Simulation summary

When HF adsorbed on Mo/N-terminated β-Mo2N(001) is calculated with detailed balance with unit sticking on r2SCAN+rVV10//rev-vdW-DF2 (remark: the same calculation in rev-vdW-DF2 missed its lab check on binding energies), the log10 of the thermal desorption rate constant k_des in s⁻¹ at 200 °C is 8.4, the log10 of the thermal desorption rate constant k_des in s⁻¹ at 300 °C is 9.5 and the log10 of the thermal desorption rate constant k_des in s⁻¹ at 400 °C is 10.2.

We ran PBEsol on rescaled r2SCAN geometries on a suspended 1.24 nm diameter [110]-oriented nanowire of Ir (space group #225) (23 atoms in one repeat length) (remark: functionals differ widely on its moments; its moments gain little, and may vanish with more k-points) and found that its maximum atomic magnetic moment is 0.00 μB.

We ran one-shot HSE06 on r2SCAN+rVV10 orbitals and geometries on the 8-cation-layer rutile (P42/mnm) GeO₂(100) slab in vacuum (uncovered surfaces) (remark: not checked against measurements; the k-mesh can miss a band edge) and found that its electron affinity E_vac − EC (bulk EC, avg. of both faces) is 5.86 eV.

We ran rev-vdW-DF2 on MoO(acac)* → Mo(acac)* + O* on the Mo(110) surface (acac: acetylacetonate) (remark: this method puts whole depositions too far uphill) and found that its ΔEr (each adsorbed species calculated separately) is 0.27 eV.

We ran B2GP-PLYP-D3(BJ)//ωB97X-D3(BJ) on the reaction Co(CO)₃(g) → Co(CO)₂(g) + CO(g) (remark: not checked against measurements; the double hybrid and the other functionals disagree; spin-contaminated) and found that its energy required to break the bond at T = 0 K is 0.31 eV.

We ran scalar-relativistic MP2 on an isolated pair of neutral S and Ge atoms (lowest electronic state found, relative to the separate atoms) (remark: not checked against measurements) and found that its interaction energy ΔE_int at 0.5 Å is 1012.6 eV, its interaction energy ΔE_int at 0.6 Å is 559.7 eV, its interaction energy ΔE_int at 0.7 Å is 316.3 eV, its interaction energy ΔE_int at 0.8 Å is 190.1 eV, its interaction energy ΔE_int at 0.9 Å is 120.0 eV and its interaction energy ΔE_int at 1 Å is 77.56 eV.

We ran one-shot HSE06 on r2SCAN+rVV10 orbitals and geometries on a T-phase (P42/nmc) Hf₀.₅Zr₀.₅O₂ (001) film with 2 layers of metal ions and vacuum on both sides (Miller indices referred to a 3.6 × 3.6 × 5.2 Å cell, alternating Hf and Zr planes, 2 O each replaced by 2 F per surface per 26 Å² cell) (remark: not checked against measurements) and found that its bulk energy difference ΔE, parent phase minus monoclinic (P21/c) phase is 125.5 meV per cation.

When the reaction Zr* + 4 F* + C2H6(g) → Zr vacancy + ZrF3(C2H5)(g) + HF(g) at a top Zr atom (originally bonded to already come out onto the surface, 6.4 Å from its site, and has 6 F) on fluorine-terminated m-ZrO₂(1̄11) with a F surface density of 18.0 nm⁻² (rebuilt surface, 1.33 nm² simulation cell) is calculated with HSE06-D3(BJ)//r2SCAN+rVV10 (remark: r2SCAN+rVV10 missed its lab check on which materials etch; the surface has many rebuilt forms, and lower ones may exist; the surface is metastable, as it has a lower form), the overall reaction energy, normalised to the number of atoms removed is 4.78 eV.

We ran HSE on interstitial N (Nᵢ) in β-Ga₂O₃ (global-minimum configuration found for each charge state) (remark: not checked against measurements) and found that its relaxation volume of the defect with charge +1, electron chemical potential at the VBM is 11.5 Å³ and its relaxation volume in charge state +1 with the Fermi level at the conduction band minimum is 18.9 Å³.

We ran r²SCAN on Al-doped antipolar orthorhombic Pbca Hf₀.₅Zr₀.₅O₂ with 6.25% Al on the cation sites and 1.56% charge-compensating O vacancies on the O sites (+2% biaxial strain relative to the polar phase's (001) plane, lowest-energy orientation for this phase, one Hf₁₅Zr₁₅Al₂O₆₃ SQS cell) (remark: not checked against measurements) and found that its min(apc, bpc, cpc) is 4.931 Å, its intermediate pseudocubic lattice parameter is 5.131 Å and its max(apc, bpc, cpc) is 5.366 Å.

When the gas-phase dissociation TiCp(OMe)⁺ → Ti(OMe) + Cp⁺ is calculated with ωB97M-V//ωB97X-D3(BJ) (remark: not checked against measurements; a ground state's spin is unsure), the E_diss at 0 K is 6.94 eV.

We ran CCSD(T)//ωB97X-D3(BJ) on the appearance of Cl⁺ from gaseous MoOCl under electron impact (co-products: MoO + 2 e⁻) (remark: not checked against measurements; some of this molecule's thresholds have a large triples correction) and found that its minimum energy thermochemically required for the reaction at 0 K is 17.65 eV.

We ran r2SCAN+rVV10 on substitutional Re on the Zr site in freestanding 1T-ZrS₂ monolayer (remark: such values missed their lab check) and found that its double donor level (+/2+) above Ev is -0.18 eV, its double donor level (+/2+) below Ec is 1.71 eV, its Fermi-level position of the +2/+1 charge-state transition, with the vacuum level as zero is -6.98 eV, its donor level (0/+) above Ev is 0.10 eV, its donor level (0/+) below Ec is 1.44 eV and its Fermi-level position of the +1/0 charge-state transition, with the vacuum level as zero is -6.70 eV.

We ran RPBE on rescaled r2SCAN geometries on one O atom captured by the N monovacancy in NTi₂ (space group #136) (remark: not checked against measurements) and found that its log10 of the vacancy concentration per host atom required to trap 50% of the O at 100 °C is -22.4, its log10 of the vacancy concentration per host atom required to trap 50% of the O at 400 °C is -12.4 and its log10 of the vacancy concentration per host atom required to trap 50% of the O at 800 °C is -7.8.

We ran r2SCAN+rVV10 on HfCp(NMe2)3 adsorbed on fluorinated monoclinic HfO2(-111), with 18.3 F per nm² (coverage 0.76 per nm², intact) (remark: not checked against measurements; the surface is metastable, as it has a lower form; a bond of the surface opens) and found that its adsorption energy E_ads (negative = exothermic) is -1.85 eV.

We ran GGA-PBEsol on AlB2-type B₂Ta (space group #191) (remark: not checked against measurements) and found that its λe-ph is 0.853, its transport e-ph coupling strength in the a direction, λtr,a is 0.808, its transport EPC constant λtr (c axis) is 0.848 and its ω_log is 24.4 meV.

We ran DFT-LDA on perovskite CaTiO3 with 2 Y for Ca and 1 Ca vacancy in 8 formula units (lowest arrangement found, stress-free, space group Pm) (remark: not checked against measurements) and found that its calculated energy gap is 2.58 eV.

When the reaction CH3CH* → CH3* + CH* on Si-terminated NiSi2(111) is calculated with rev-vdW-DF2 (remark: not checked against measurements), the ΔEr (each adsorbed species calculated separately) is -0.05 eV.

We ran RPA+rSE@PBEsol//r2SCAN+rVV10 on AlMe3 adsorbed on bare rutile TiO2(110) (molecular adsorption, coverage 0.87 nm⁻²) (remark: not checked against measurements; partly dissociated, with a bond stretched by over 18%; depends on the slab's thickness; counts from the monomer, though the vapour can be largely dimers; at best metastable, as a reacted form is lower in r2SCAN+rVV10) and found that its adsorption energy E_ads (negative = exothermic) is -1.57 eV.

We ran PW6B95-D3(BJ)//ωB97X-D3(BJ) (ωB97X-V for some structures) on the homogeneous gas reaction RuOF₄ + H₂ → RuH(OH)F₄ (addition route) (remark: not checked against measurements; spin-contaminated; a species has a lower, rearranged form) and found that its H(products) − H(reactants) at 298 K is 55.6 kJ/mol.

We ran PBEsol (partly with r2SCAN force constants) + T-matrix and Boltzmann transport on a Pd-for-Ge substitution (Pd_Ge) in zinc blende Ge₀.₅Si₀.₅ (space group #216) (ordered model, charge q = 0) (remark: the same calculation in r2SCAN missed its lab check; rough, as its electronic state depends on the k-points; the real, disordered material conducts heat much less well; the force constants are rough) and found that its critical defect density nc for a 10% loss of lattice thermal conductivity (LTC) at 300 K is 6.6e+17 cm⁻³ and its critical defect density nc for a 50% loss of lattice thermal conductivity (LTC) at 300 K is 1.4e+19 cm⁻³.

When the reaction CH* → C* + H* on Si-terminated HfSi(210) (axes b < c < a) is calculated with harmonic transition-state theory on RPBE//rev-vdW-DF2 (remark: the surface itself rearranges), the log10 of the reverse rate constant in s⁻¹ at 300 °C, per site at unit coverages is 8.9.

We ran B2GP-PLYP-D3(BJ)//ωB97X-D3(BJ) on dissociative ionization of gaseous Ni(CO)₃(N₂) by electron impact to give Ni(CO)₃ + N₂⁺ + 2 e⁻ (remark: not checked against measurements) and found that its minimum energy thermochemically required for the reaction at 0 K is 16.27 eV.

When the band of the bend of OH bonded to Si (the highest in wavenumber of 3 such; one mode per cell) at the reacting site after the step O-H* + SiH3(NiPr2) → O-SiH3* + HNiPr2 on a-SiO₂ terminated by OH at an areal density of 4.1 nm⁻² (in-plane cell area of 1.5 nm²) is calculated with GGA-PBEsol (remark: not checked against measurements; one small patch, and a learned potential made the glass; the product may have lower forms; rough, from few k-points), the per-cell infrared absorption intensity summed over x and y in the surface plane is 160 km/mol.

When a parallel bilayer of BN in Ab Ab stacking (P⊥ = 1 GPa, sites bottom → top, anions uppercase) is calculated with DFT-LDA (remark: not checked against measurements), the energy (enthalpy) relative to Ab Bc stacking is 37.55 meV per unit cell and the van der Waals gap (distance between facing atomic planes) is 3.446 Å.

When a surface Al atom (bonded to 4 O; 1.7 Å below the surface's top heavy atom; one of 7 alike) of hydroxylated (0001)-oriented α-Al₂O₃ slab with 5.1 singly coordinated and 5.1 bridging OH groups per nm² is calculated with r2SCAN on r2SCAN+rVV10 geometries, the Q_Bader of Al (ground state) is 2.48 e and the q_Bader(Al) with the core hole (hole charge included) is 2.97 e.

We ran optB88-vdW//rev-vdW-DF2 on SiClF₃/MoSi₂(110) (tetragonal phase, Mo/Si-terminated) (remark: the same calculation in rev-vdW-DF2 missed its lab check on binding energies) and found that its adsorption Gibbs free energy ΔG_ads(T, p) at T = 200 °C and p = 10 Pa, harmonic approximation is 0.66 eV, its adsorption Gibbs free energy ΔG_ads(T, p) at T = 300 °C and p = 10 Pa, harmonic approximation is 0.89 eV and its adsorption Gibbs free energy ΔG_ads(T, p) at T = 400 °C and p = 10 Pa, harmonic approximation is 1.12 eV.

We ran r²SCAN on an O atom (bonded to 2 In and 2 Zn; 3.17 Å from the defect) at an O vacancy (charge +2; the missing O was bonded to 2 In, 1 Ga and 1 Zn; nearest metals Ga at 2.1 Å, In at 2.2 Å, In at 2.7 Å, Zn at 2.9 Å and Ga at 3.1 Å) in a-InGaZnO₄ (low density, 4.75 g/cc) (remark: not checked against measurements; a learned potential made the glass; includes a lasting rearrangement of the glass; without the cell's charged background, about 0.2 eV higher per unit of positive charge; with the core hole its sign may differ) and found that its O 1s BE shift (initial state only) vs. mean O BE of the defect-free film is 0.51 eV and its initial-state ΔBE(O 1s) vs. the same atom without the defect is 0.37 eV.

We ran RPBE + dilute-defect thermodynamics on a missing Al atom (v_Al) in AlAu (space group #11) (Al site at Wyckoff position 2e, nearest neighbor is Au at 2.59 Å, cell angle β = 92°) (remark: not checked against measurements) and found that its effective energy of formation of the defect at low temperature, stoichiometric crystal is 0.65 eV.

We ran RPBE ΔSCF on r2SCAN+rVV10 geometries on an N atom (bonded to 2 C and Ta; one of 3 alike) of intact adsorbed Ta(NMe2)5 on bare RuAl(110) (coverage 1.00 per nm²) (remark: its lab check passed, but had no case like this; at best metastable, as a reacted form is lower) and found that its binding energy Eb of the nitrogen 1s level with respect to the Fermi energy after calibration to one experimental line is 397.89 eV.

We ran ωB97M-V//ωB97X-D3(BJ) on gaseous ZnMe2(NMe3) (name: dimethyl(trimethylamine)zinc) (remark: not checked against measurements) and found that its vertical IP is 8.57 eV and its adiabatic ionisation energy is 7.55 eV.

When an isolated system of one neutral gallium atom and one neutral ruthenium atom (lowest electronic state found, positive when Ru carries the partial positive charge) is calculated with scalar-relativistic r2SCAN, the net electric dipole at a pair distance of 0.3 Å is -2.25 D, the net electric dipole at a pair distance of 0.35 Å is -0.40 D, the net electric dipole at a pair distance of 0.4 Å is 0.04 D, the net electric dipole at a pair distance of 0.45 Å is 0.27 D, the net electric dipole at a pair distance of 0.5 Å is 0.86 D and the net electric dipole at a pair distance of 0.6 Å is 0.70 D.